Simulation summary

formula, space group, case, theory, result
Ba2Cd, I4/mmm, "(110) surface, 17.8 Å film", HISS, work function 2.5 eV
chalcopyrite AgGaS2(110) slab, I-42d, 4.0 Å slab, HSE06@PBE, electron affinity 3.5 eV
Ca2LaTaN4, Pmn21, "neutral Ta vacancy, 32-atom cell", PBEsol, computed gap between filled and empty levels 0.000 eV
tetragonal CuIn2AsSe2, I-4m2, "Br substitutional on Se, substitution level 1/10", HSE06, computed widest gap near the Fermi level 0.411 eV; computed gap between filled and empty levels 0.000 eV